Calculated properties

Calculations on monoclinic NiMg4O5(100) surface [C2/m] (4.3 Å slab) with r2SCAN+rVV10 (remark: doubtful) yield a magnetic moment of 0.2 Bohr magnetons per atom.
With DFT-r2SCAN, we obtain for HfFe2Al [Immm] (remark: doubtful: the cells may be in different spin or electronic states, so their differences needn't come from the stated change) a magnetic moment of 0.2 Bohr magnetons per atom.
With DFT-r2SCAN, we obtain for tetragonal rutile VO2(001) surface (4.2 Å slab) a magnetic moment of 0.1 Bohr magnetons per atom.
With DFT-PBEsol, we obtain for monoclinic Cr2FeSe4(110) surface [C2/m] (10.2 Å slab) a magnetic moment of 1.0 Bohr magnetons per atom.
With PBEsol+SOC, we obtain for orthorhombic NiTiHfSi3(010) surface [Amm2] (3.7 Å slab) a magnetic moment of 0.3 Bohr magnetons per atom.
Calculations on a film with its surfaces parallel to the (100) planes of CoMnBaP2 (~8 Å thick, outermost Mn replaced by Cu) with DFT-PBEsol yield a magnetic moment of 0.1 Bohr magnetons per atom.
With DFT-r2SCAN, we obtain for the (100) surface of CoMnS3 [P21/m] (11.3 Å film) a magnetic moment of 0.8 Bohr magnetons per atom.
Calculations on orthorhombic RuIrSr4O8 [Cmmm] with MS-B86bl yield a magnetic moment of 0.2 Bohr magnetons per atom.